Simulation summary

formula & case & functional & remark & log10 of the forward rate constant from the adsorbed state (s⁻¹) at 250 °C \\
\hline
amorphous HfO2 with 6.7 OH per nm² & reaction [C3H7O]* + Hf(NMe2)4 → NMe2* + [C3H7O]Hf(NMe2)3 (Hf(NMe2)4 = tetrakis(dimethylamido)hafnium) at a full inhibitor layer of isopropanol (bound by iPrOH + OH* → C3H7O* + H2O; 5.0 per nm²), less one molecule per cell,, 1.19 nm² cell, gas at 10 Pa & transition-state theory on rev-vdW-DF2//r²SCAN+rVV10 & not checked against measurements; an unconfirmed saddle; one patch of a glass that a learned potential made; with estimated vibrations & -22.6 \\